We ran PBE+D3(BJ) on SnVSe<sub>4</sub> in P-3m1 and found that its density is 6.014 g/cc, its average distance from each atom to its closest neighbor is 2.612 Å, its unit-cell parameter a is 3.649 Å, its cell length c is 11.63 Å and its mean interatomic distance between selenium and its 3 nearest neighbouring atoms is 2.612 Å.

When InNi<sub>2</sub>Sb in Pmn2<sub>1</sub> is calculated with DFT-LDA (remark: doubtful: it relaxed to a cell whose proportions differ from the given one's by over 8%), the DOS near E<sub>F</sub> (about ±0.4 eV) is 0.372 states/eV per atom.

When Co<sub>2</sub>FeMn in Immm is calculated with GGA-PBE, the unit-cell parameter a is 2.828 Å, the b lattice parameter is 4.065 Å, the cell length c is 8.041 Å, the density is 8.214 g/cc, the average distance from each atom to its closest neighbor is 2.445 Å and the mean interatomic distance between cobalt and its 8 nearest neighbouring atoms is 2.467 Å.

When NiCoGe<sub>4</sub> in R-3m is calculated with GGA-PBE, the DOS near E<sub>F</sub> (about ±0.4 eV) is 0.357 states/eV per atom.

When TiGe in F-43m is calculated with GGA-PBE, the formation enthalpy is 0.42 eV atom⁻¹.

We ran RPBE on WFeSi<sub>2</sub> in Amm2 (remark: doubtful: it includes the strain energy of another functional's geometry) and found that its formation enthalpy is 0.00 eV atom⁻¹.

When CoIrRu in P3m1 is calculated with PW91, the DOS near E<sub>F</sub> (about ±0.4 eV) is 1.208 states/eV per atom, the spin polarization near E<sub>F</sub> is -7.61 % and the largest atomic spin magnetic moment is 1.218 μ_B.

We ran GGA-PBEsol on Cd2TeSe in P4/nmm (4 + 4 superlattice) and found that its theoretical VBM–CBM gap is 0.00 eV.

We ran LAK on TiNbRe2 in C2/m and found that its average volume per atom is 16.1 Å^3/atom.

We ran PET-OMAD-S (machine-learned potential) on InAlAsBi in Pmm2 and found that its average volume per atom is 29.8 Å^3/atom.

We ran SevenNet-0 (machine-learned potential) on Li2MgAg in P4/mmm (1 + 1 superlattice) and found that its incompressibility is 32 GPa.

We ran GGA-PBE on Zn<sub>2</sub>CdMgO<sub>4</sub> in P3m1 (1 + 1 superlattice) and found that its m<sub>h</sub>* (harmonic average over directions) is 0.530 m₀.